Simulation summary

Task: estimate the DD-RSH-CAM result for Ni in an interstitial position in cubic Y2O3 (remark: a lower state may be missing; the carriers may be the host's own; a charge may not be stable; a further charge may be stable; this method missed its lab check).
Answer: highest stable charge 4 e

Task: estimate the DD-RSH-CAM result for a substitutional Ba impurity at the Al site in CuAu-ordered Ga0.5Al0.5As (ordered alloy) (remark: this method missed its lab check).
Answer: highest stable charge 1 e and lowest stable charge -1 e

Task: estimate the r²SCAN with HSE06 band edges result for a substitutional Au impurity at the B site in monoclinic Al7BN8 (space group Cm, No. 8) (ordered alloy) (remark: a charge may not be stable).
Answer: highest stable charge 2 e

Task: estimate the r²SCAN with HSE06 band edges result for a substitutional Co impurity at the Sr site in cubic TiSrO3 (remark: this method missed its lab check).
Answer: highest stable charge 3 e and lowest stable charge -1 e

Q: What does hybrid DFT (HSE06) give for Li in an interstitial position in cubic ordered In0.75Al0.25As (space group P-43m, No. 215) (ordered alloy) (remark: a lower state may be missing; this method missed its lab check)?
A: The highest stable charge is 1 e and the lowest stable charge is 0.00 e.

Task: estimate the DD-RSH-CAM result for a substitutional Ca impurity at the Ti site in rhombohedral TiBaO3 (space group R3m, No. 160) (remark: a further charge may be stable).
Answer: highest stable charge 0.00 e and lowest stable charge -2 e

Task: estimate the r²SCAN with HSE06 band edges result for a substitutional Ir impurity at the Ga site in α-Ga2O3 (space group R-3c, No. 167).
Answer: highest stable charge 3 e and lowest stable charge 0.00 e

Q: What does r²SCAN+rVV10 with HSE06 band edges give for a substitutional Mn impurity at the Al site in tetragonal ordered Ga0.5Al0.5Sb (space group P-4m2, No. 115) (ordered alloy) (remark: a further charge may be stable; this method missed its lab check)?
A: The highest stable charge is 0.00 e and the lowest stable charge is -1 e.

Task: estimate the r²SCAN with HSE06 band edges result for B in an interstitial position in cubic ordered Mg0.125Zn0.875Se (space group F-43m, No. 216) (ordered alloy) (remark: a lower state may be missing; the guest may have taken a host atom's site).
Answer: highest stable charge 3 e

Q: What does DD-RSH-CAM give for interstitial F in HfZrO4 (space group P-1) (an ordered alloy) (remark: a lower state may be missing; the guest may have taken a host atom's site; this method missed its lab check)?
A: The highest stable charge is 3 e.

Task: estimate the hybrid DFT (HSE06) result for a substitutional Ce impurity at the W site in monoclinic WO3 (space group P21/c, No. 14) (remark: a further charge may be stable; not checked against measurements).
Answer: highest stable charge 2 e and lowest stable charge -2 e

Q: What does r²SCAN with HSE06 band edges give for a substitutional Ce impurity at the Zr site in polar orthorhombic ZrO2 (remark: a further charge may be stable; not checked against measurements)?
A: The highest stable charge is 0.00 e.

Task: estimate the hybrid DFT (HSE06) result for interstitial As in Zn2SnO4 (space group P4122) (remark: a lower state may be missing; the guest may have taken a host atom's site; this method missed its lab check).
Answer: highest stable charge 5 e

Q: What does r²SCAN with HSE06 band edges give for a substitutional Sn impurity at the As site in cubic ordered Ga0.875Al0.125As (space group F-43m, No. 216) (ordered alloy, 16e, Ga×4 at 2.46 Å on average) (remark: this method missed its lab check)?
A: The highest stable charge is 0.00 e and the lowest stable charge is -1 e.

Q: What does DD-RSH-CAM give for a substitutional Sn impurity at the Mg site in cubic ordered Mg0.75Cd0.25Te (space group P-43m, No. 215) (ordered alloy)?
A: The highest stable charge is 2 e.

Q: What does r²SCAN with HSE06 band edges give for a substitutional Sn impurity at the Al site in cubic ordered In0.25Al0.75P (space group P-43m, No. 215) (ordered alloy) (remark: a further charge may be stable; this method missed its lab check)?
A: The highest stable charge is 1 e and the lowest stable charge is 0.00 e.

Q: What does DD-RSH-CAM give for a substitutional C impurity at the As site in cubic ordered AlSb0.75As0.25 (space group P-43m, No. 215) (ordered alloy) (remark: this method missed its lab check)?
A: The highest stable charge is 0.00 e and the lowest stable charge is -1 e.

Task: estimate the hybrid DFT (HSE06) result for a substitutional Zn impurity at the Bi site in paraguanajuatite (Bi2Se3) (remark: this method missed its lab check).
Answer: highest stable charge 0.00 e and lowest stable charge -1 e

Task: estimate the hybrid DFT (HSE06) result for a substitutional Br impurity at the N site in monoclinic ordered Ga0.125Al0.875N (space group Cm, No. 8) (ordered alloy, site 4b, coordination 3 Al + 1 Ga, mean host bond length 1.90 Å) (remark: a lower state may be missing).
Answer: highest stable charge 2 e and lowest stable charge 0.00 e

Q: What does hybrid DFT (HSE06) give for a substitutional Bi impurity at the Se site in rock-salt PbSe (remark: this method missed its lab check)?
A: The highest stable charge is 0.00 e and the lowest stable charge is -1 e.

Q: What does hybrid DFT (HSE06) give for a substitutional Gd impurity at the Cd site in zinc-blende CdTe (space group F-43m, No. 216) (remark: this method missed its lab check)?
A: The highest stable charge is 1 e and the lowest stable charge is 0.00 e.

Q: What does hybrid DFT (HSE06) give for Pt in an interstitial position in 3C-GaP (remark: a lower state may be missing; a further charge may be stable; a charge may not be stable; this method missed its lab check)?
A: The highest stable charge is 2 e.

Task: estimate the hybrid DFT (HSE06) result for interstitial Pd in cubic Sc2O3 (space group Ia-3) (remark: a further charge may be stable; a lower state may be missing; this method missed its lab check).
Answer: highest stable charge 4 e and lowest stable charge 0.00 e

Q: What does DD-RSH-CAM give for Rh on Pb's site in tetragonal PbTiO3 (space group P4mm) (remark: a charge may not be stable)?
A: The highest stable charge is 2 e.